According to DD-PBE0 on HSE06 geometries, the Ta_Hf-Zr_Hf complex in monoclinic hafnium dioxide (charge -1, spin 1, about C1 symmetry, nucleus: O with 1 Zr at 2.15 Å, 2 Hf at 2.15 to 2.23 Å and 1 Ta at 2.20 Å, 2.2 Å from the atom with the most spin) has an isotropic hyperfine interaction with the oxygen-17 nucleus of 1.98 MHz, an electron–nuclear dipolar coupling constant T for ¹⁷O (A∥ = A_iso + 2T) of -2.27 MHz, a ¹⁷O quadrupolar coupling constant C_Q of -0.99 MHz and a site spin magnetisation (Voronoi-cell integration) of 0.084 electrons.
At the DD-PBE0 on HSE06 geometries level, interstitial H next to interstitial H in theta-Al2O3 (space group C2/m) (charge -1, spin 1/2, about C1 symmetry, nucleus: O with 3 Al at 1.76 to 1.83 Å, 2.53 Å from the atom with the most spin) (remark: this charge is never the stable one) shows an isotropic hyperfine interaction with the oxygen-17 nucleus of -31.1 MHz, an electron–nuclear dipolar coupling constant T for ¹⁷O (A∥ = A_iso + 2T) of -6.38 MHz, a ¹⁷O quadrupolar coupling constant C_Q of 3.63 MHz and a site spin magnetisation (Voronoi-cell integration) of 0.037 electrons.